First-principles data

r2SCAN+rVV10 predicts that Zr$_2$Se(100) on top of CaO(100) (remark: this method failed a lab check: work of separation) has a work of separation of 0.584 J/m². r2SCAN+rVV10 predicts that P-6m2 WC(10-10) on P42/mnm GeO2(100) (remark: this method failed a lab check: work of separation) has a work of separation of 1.33 J/m². r2SCAN+rVV10 gives SrWO$_4$(001) on top of SnO(001) a work of separation of 0.450 J/m², a shortest distance across of 3.19 Å and an interface dipole of 0.0959 eV. r2SCAN+rVV10 gives Pt(100) on top of Ga$_4$GeO$_8$(20-1) (remark: this method failed a lab check: work of separation) a work of separation of 0.638 J/m². r2SCAN+rVV10 predicts that Im-3m Cs(111) on P63/mmc Sr(0001) has a work of separation of 0.354 J/m², a shortest distance across of 4.55 Å and a contact potential of -0.789 eV. r2SCAN+rVV10 predicts that ThO$_2$(110) on top of SiGe(110) has a work of separation of 1.73 J/m², a shortest distance across of 1.73 Å and an interface dipole of -3.76 eV. r2SCAN+rVV10 gives monoclinic ZrO$_2$(11-1) on top of CdTe(100) a work of separation of 0.447 J/m², a shortest distance across of 2.37 Å and an interface dipole of -0.619 eV. r2SCAN+rVV10 gives Co$_2$FeAl(100) on top of MgH$_2$(100) (remark: this method failed a lab check: work of separation) a work of separation of 1.86 J/m². r2SCAN+rVV10 gives Cmcm Ta3N5(110) on Pna21 CdP2(100) a work of separation of 1.02 J/m², a shortest distance across of 2.33 Å and an interface dipole of 0.147 eV. r2SCAN+rVV10 gives PbTe(111) on top of TlInSe$_2$(100) a work of separation of 0.208 J/m², a shortest distance across of 3.26 Å and an interface dipole of -0.0565 eV. r2SCAN+rVV10 predicts that NaF(100) on top of MgTa$_2$O$_6$(100) has a work of separation of 0.505 J/m², a shortest distance across of 2.01 Å and an interface dipole of -2.42 eV. r2SCAN+rVV10 predicts that RuO$_2$(100) on top of NbSb$_2$(001) has a work of separation of 3.40 J/m², a shortest distance across of 1.91 Å and a contact potential of 2.06 eV.